DFT results

When a C atom (bonded to H, 2 C and Ru, and to Ru of the surface) of intact adsorbed Ru(EtCp)2 on Ru(0001) with a quarter monolayer of atomic oxygen adsorbed at hcp hollows in a (2×2) arrangement (coverage 0.99 per nm²) is calculated with r²SCAN ΔSCF on r²SCAN+rVV10 geometries (remark: not checked against measurements), the C 1s binding energy shift relative to C bonded to H, 2 C and Ru in gas-phase Ru(EtCp)2 (1.43, 1.43 and 2.18 Å from its heavy neighbors), with the adsorbate-free surface's work function added is -0.21 eV, the initial-state part of the C 1s shift (relative to C bonded to H, 2 C and Ru in gaseous Ru(EtCp)2, 1.43, 1.43 and 2.18 Å from its heavy neighbours, after adding the adsorbate-free surface's work function) is 1.82 eV and the final-state (screening) part of the C 1s shift (relative to C bonded to H, 2 C and Ru in gaseous Ru(EtCp)2, 1.43, 1.43 and 2.18 Å from its heavy neighbours, after adding the adsorbate-free surface's work function) is -2.03 eV.